When the reaction Me-amd* + HI* → HMe-amd* + I* on Rh(111) (HMe-amd: N,N'-dimethylacetamidine, Me-amd: N,N'-dimethylacetamidinate) is calculated with harmonic transition-state theory on RPBE//rev-vdW-DF2, the log10 of the site-normalized forward rate constant in s⁻¹ at unit coverages, 200 °C is 5.8, the log10 of the site-normalized forward rate constant in s⁻¹ at unit coverages, 300 °C is 6.8, the log10 of the site-normalized forward rate constant in s⁻¹ at unit coverages, 400 °C is 7.5 and the log10 of the reverse rate constant in s⁻¹ at 300 °C, per site at unit coverages is -2.0.

When an O atom (bonded to 2 In, 1 Ga and 1 Zn; 2.77 Å from the defect) at an O vacancy holding one H (charge +1; as H on metal; the missing O was bonded to 2 In and 1 Zn; nearest metals In at 1.7 Å, In at 2.4 Å, Ga at 3.1 Å, Zn at 3.3 Å and In at 3.6 Å) in low-density amorphous InGaZnO$_{4}$ (4.75 g/cm³) is calculated with HSE06 on r2SCAN geometries (remark: such values missed their lab check; a learned potential made the glass), the nuclear quadrupole coupling constant C_Q of ¹⁷O is 3.36 MHz.